DFT results

Compound, Space group, Case, Method, Remark, Result
SrPdSb, No. 187, +1% uniaxial strain parallel to [1-100], r²SCAN, without LO-TO splitting, highest zone-center phonon frequency 189 cm-1
NbPd2Zn3, No. 99, -, MACE-MPA-0 (machine-learned potential), -, volume 15 Å³/atom
Cu2Te2S, C2/m, -, GGA-PBEsol, without LO-TO splitting, highest zone-center phonon frequency 304 cm-1
RuSi, No. 63, -, PBEsol+DMFT, -, largest lasting moment of a d shell in the paramagnet 0.122 μB; largest instantaneous moment of a d shell 1.454 μB; mass enhancement of the quasiparticles 1.184
Sc2AuAg3, No. 99, -, PBEsol+SOC, -, density of states within about 0.2 eV of the Fermi level 0.396 states/eV per atom
GaBrI2, No. 2, at 2 GPa, HSE06+D3, -, lowest optical phonon at the zone centre (negative if imaginary) 31.15 cm⁻¹
antifluorite Li2Te, No. 225, (001)-plane biaxial strain: -0.5%, rev-vdW-DF2, without LO-TO splitting, highest zone-center phonon frequency 318 cm-1
ZrSSe, No. 156, -, r2SCAN+D3(BJ), -, calculated smallest direct gap 1.002 eV